Computed values

compound	system	method	remark	result
α-cristobalite SiO2(101) with 4.9 single silanols per nm²	O atom (in C4H10AlO4; bonded to 2 O) of the adsorbed product of the step O-AlMe(OiPr)* + O3 → O-Al(OiPr)(CH2-OOOH)* (earlier: AlMe2(OiPr) monomer binds at O-H and loses Me as CH4), coverage 0.61 per nm²	r2SCAN ΔSCF on r2SCAN+rVV10 geometries	its lab check passed, but had no case like this; the product may have lower forms; less sure, as electrons probably drifted into a level that the hole pulls down	O 1s XPS peak position on a binding-energy scale zeroed at the adsorbate-free surface's vacuum level and calibrated with one measured line 541.12 eV; O 1s binding energy shift relative to the substrate peak 3.15 eV; relaxation contribution to the O 1s chemical shift with respect to the substrate peak -0.38 eV
amorphous Al2O3 with 7.2 OH per nm²	surface O atom (bonded to 3 Al; 3.8 Å below the adsorbate-free surface's top heavy atom) beside reacted ZnEt2 (split into C2H5Zn (on O) and C2H5 (on Al)), coverage 0.45 per nm²	r2SCAN ΔSCF on r2SCAN+rVV10 geometries	its lab check passed, but had no case like this; one small patch, and a learned potential made the glass; the surface is metastable, as it has a lower form; other products may be lower	O 1s XPS peak position on a binding-energy scale zeroed at the adsorbate-free surface's vacuum level and calibrated with one measured line 535.76 eV; O 1s binding energy shift relative to the substrate peak -0.27 eV; O 1s CLS in the initial-state approximation, relative to the substrate peak -0.28 eV; relaxation contribution to the O 1s chemical shift with respect to the substrate peak 0.01 eV
clean monoclinic HfO₂(001) surface	surface O atom (bonded to 2 Hf, and to Al of the adsorbate; 0.1 Å above the adsorbate-free surface's top heavy atom; O-Hf 2.02 to 2.22 Å, O-adsorbate Al 1.81 Å) beside reacted AlMe3 (split into C2H6Al (on Hf and O) and CH3 (on Hf)), surface coverage 0.95 nm⁻²	HSE06 ΔSCF on r2SCAN+rVV10 geometries	its lab check passed, but had no case like this; the surface is metastable, as it has a lower form; other products may be lower	O 1s XPS peak position on a binding-energy scale zeroed at the adsorbate-free surface's vacuum level and calibrated with one measured line 535.99 eV; O 1s binding energy shift relative to the substrate peak -0.05 eV
a-InGaZnO₄ with OH coverage of 6.9 nm⁻²	surface O atom (bonded to H and Ga, and to In of the adsorbate; 0.8 Å above the adsorbate-free surface's top heavy atom) beside intact adsorbed InCp, surface coverage 0.86 nm⁻²	PBEsol ΔSCF on r2SCAN+rVV10 geometries	its lab check passed, but had no case like this; one small patch, and a learned potential made the glass; the surface is metastable, as it has a lower form; partly dissociated, with a bond stretched by over 18%	O 1s XPS peak position on a binding-energy scale zeroed at the adsorbate-free surface's vacuum level and calibrated with one measured line 536.40 eV; O 1s binding energy shift relative to the substrate peak 1.76 eV
Ru(0001) with a quarter monolayer of atomic oxygen adsorbed at hcp hollows in a (2×2) arrangement	surface O atom (bonded to 3 Ru, and to Hf of the adsorbate; 0.2 Å above the adsorbate-free surface's top heavy atom) beside reacted HfCp2Me2 (split into C11H13Hf (on O) and CH3 (on Ru)), surface coverage 0.99 nm⁻²	RPBE ΔSCF on r2SCAN+rVV10 geometries	its lab check passed, but had no case like this; other products may be lower	O 1s core-level binding energy relative to E_F (calibrated against one experimental peak) 530.67 eV
TiN(001)/a-HfO₂/TiN(001) MIM structure with 5.2 added oxygen atoms per nm²	O atom (bonded to 1 B at 1.42 Å, 1 Ti at 2.06 Å and 1 Hf at 2.12 Å; bonded to the added B; 1.9 Å into the amorphous HfO2 from the electrode's outer plane) at interstitial B (2.4 Å into the amorphous HfO2 from the electrode's outer plane) in a stack	r2SCAN ΔSCF	atoms' shifts narrowly missed their lab check; one small model of the interface; the stack has a lower, rebuilt form; includes a wider rearrangement of the stack; the oxide's binding energies are probably too high	O 1s core-level binding energy referenced to E_F and calibrated against one experimental peak 531.68 eV
bare monoclinic ZrO2(-111)	surface O atom (bonded to 3 Zr, and to Hf of the adsorbate; 0.4 Å below the adsorbate-free surface's top heavy atom) beside intact adsorbed Hf(NEtMe)4, coverage 0.75 per nm²	r2SCAN ΔSCF on r2SCAN+rVV10 geometries	its lab check passed, but had no case like this	O 1s XPS peak position on a binding-energy scale zeroed at the adsorbate-free surface's vacuum level and calibrated with one measured line 534.95 eV; O 1s binding energy shift relative to the substrate peak -0.19 eV; O 1s CLS in the initial-state approximation, relative to the substrate peak -0.12 eV; relaxation contribution to the O 1s chemical shift with respect to the substrate peak -0.07 eV